Simulation summary

compound & symmetry & theory & result \\
\hline
BaCa$_2$SeO$_6$ & R$\bar{3}$ & MACE-MPA-0+D3(BJ) (machine-learned potential) & elastic constant C44 35.64 GPa; highest zone-centre vibration of the computed cell 642.8 cm⁻¹; energy of mixing from Ba3SeO6 and Ca3SeO6 in the R-3 structure 74.69 meV/atom; Poisson's ratio (Hill average) 0.307; longitudinal speed of sound in a polycrystal 5.769 km/s; transverse speed of sound in a polycrystal 3.042 km/s \\
Zn$_6$S$_5$Te & P3m1 & PET-OMat-S (machine-learned potential) & elastic constant C44 25.45 GPa; Poisson's ratio (Hill average) 0.287; longitudinal speed of sound in a polycrystal 4.748 km/s; transverse speed of sound in a polycrystal 2.596 km/s; elastic Debye temperature 309.3 K \\
YSc$_2$AlN$_4$ & R3m & DFT (PBEsol) & elastic constant C44 132.8 GPa; Poisson's ratio (Hill average) 0.233; longitudinal speed of sound in a polycrystal 8.900 km/s; transverse speed of sound in a polycrystal 5.254 km/s; elastic Debye temperature 774.3 K \\
TaMoCN & R3m & PET-OMAD-S (machine-learned potential) & elastic constant C44 111.2 GPa; Poisson's ratio (Hill average) 0.322 \\
TiAlC2 & P4/mmm & PET-OMat-S (machine-learned potential) & elastic constant C44 80.87 GPa; Poisson's ratio (Hill average) 0.284; longitudinal speed of sound in a polycrystal 9.263 km/s; transverse speed of sound in a polycrystal 5.086 km/s; elastic Debye temperature 783.1 K \\
MgLuNi$_2$P$_2$ & P$\bar{3}$m1 & SevenNet-l3i5 (machine-learned potential) & elastic constant C44 33.37 GPa; Poisson's ratio (Hill average) 0.326; longitudinal speed of sound in a polycrystal 4.848 km/s; transverse speed of sound in a polycrystal 2.466 km/s; elastic Debye temperature 329.6 K \\
SrPtAl3 & I4mm & PET-OMAD-S (machine-learned potential) & elastic constant C44 40.38 GPa; Poisson's ratio (Hill average) 0.307; longitudinal speed of sound in a polycrystal 4.442 km/s; transverse speed of sound in a polycrystal 2.344 km/s; elastic Debye temperature 285.3 K \\
AuCa2N & R-3m & PET-MAD-S 1.6 (machine-learned potential) & elastic constant C44 31.43 GPa; Poisson's ratio (Hill average) 0.272; longitudinal speed of sound in a polycrystal 4.175 km/s; transverse speed of sound in a polycrystal 2.335 km/s; elastic Debye temperature 284.8 K \\
Ca$_2$Cu$_2$AsSb & P$\bar{6}$m2 & MACE-MPA-0 (machine-learned potential) & elastic constant C44 34.95 GPa; Poisson's ratio (Hill average) 0.247; longitudinal speed of sound in a polycrystal 4.494 km/s; transverse speed of sound in a polycrystal 2.607 km/s; elastic Debye temperature 307.1 K \\
Ti$_5$Ru & P4/mmm & PET-OMat-S (machine-learned potential) & elastic constant C44 61.24 GPa; Poisson's ratio (Hill average) 0.321; longitudinal speed of sound in a polycrystal 5.677 km/s; transverse speed of sound in a polycrystal 2.917 km/s; elastic Debye temperature 382.6 K \\
CaZrCo$_2$ & P4/mmm & PET-OMat-S (machine-learned potential) & elastic constant C44 34.49 GPa; Poisson's ratio (Hill average) 0.284; longitudinal speed of sound in a polycrystal 4.863 km/s; transverse speed of sound in a polycrystal 2.669 km/s; elastic Debye temperature 340.0 K \\
AgCuZnSnTe4 & I-4 & DFT (PBEsol) & elastic constant C44 25.39 GPa; Poisson's ratio (Hill average) 0.338; longitudinal speed of sound in a polycrystal 3.488 km/s; transverse speed of sound in a polycrystal 1.724 km/s; elastic Debye temperature 186.4 K \\